When the (010) orthorhombic In2Mg5Sr surface (space group Immm) (thickness t = 4.3 Å) is calculated with r²SCAN+D3(BJ) (remark: doubtful), the density of states within about 0.2 eV of the Fermi level is 0.707 states/eV per atom.
We ran HSE06 on a (10-10)-oriented slab of InPdTi (~8 Å thick, outermost In replaced by Ga) and found that its density of states within about 0.2 eV of the Fermi level is 0.585 states/eV per atom.
We ran r2SCAN on the (100) surface of AgIn8 (space group I4/mmm) (19.6 Å film) and found that its density of states within about 0.2 eV of the Fermi level is 0.385 states/eV per atom.
When the (110) orthorhombic CuSc2Y surface (space group Cmcm) (thickness t = 4.2 Å) is calculated with r²SCAN+rVV10, the density of states within about 0.2 eV of the Fermi level is 1.521 states/eV per atom.
We ran BEEF-vdW on the (001) monoclinic ZrCr2S4 surface (space group C2/m) (thickness t = 10.8 Å) and found that its density of states within about 0.2 eV of the Fermi level is 0.473 states/eV per atom, its spin polarisation near the Fermi level is 46.19 % and its largest spin moment on one atom is 2.920 μB.
We ran r²SCAN+rVV10 on the (10-10) trigonal Sn3CuAuCo surface (space group P-3m1) (thickness t = 3.5 Å) and found that its density of states within about 0.2 eV of the Fermi level is 0.614 states/eV per atom.
We ran vdW-DF-cx on the (101) surface of KRh2P2 (space group I4/mmm) (3.7 Å film) and found that its density of states within about 0.2 eV of the Fermi level is 0.921 states/eV per atom.
When the (110) surface of Fe4Pt (space group I4/m) (13.8 Å film) is calculated with r2SCAN, the density of states within about 0.2 eV of the Fermi level is 0.640 states/eV per atom, the spin polarisation near the Fermi level is -58.35 % and the largest spin moment on one atom is 3.256 μB.
We ran vdW-DF-cx on ZrGe (space group Cmcm) and found that its density of states within about 0.2 eV of the Fermi level is 0.354 states/eV per atom and its mean Fermi velocity is 3.933 10⁵ m/s.
When hexagonal ZnIr3 (space group P-6m2) is calculated with PBEsol, the density of states within about 0.2 eV of the Fermi level is 0.910 states/eV per atom, the mean Fermi velocity is 4.162 10⁵ m/s, the shear modulus (Hill average) is 141.4 GPa, the Young's modulus (Hill average) is 367.3 GPa, the elastic constant C11 is 552.3 GPa and the elastic constant C12 is 189.3 GPa.
We ran r2SCAN on tetragonal NiRh5 (space group P4/mmm) and found that its density of states within about 0.2 eV of the Fermi level is 1.379 states/eV per atom.
When the (110) surface of La4As2TeS (space group Imma) (6.1 Å film) is calculated with PBEsol, the density of states within about 0.2 eV of the Fermi level is 0.550 states/eV per atom.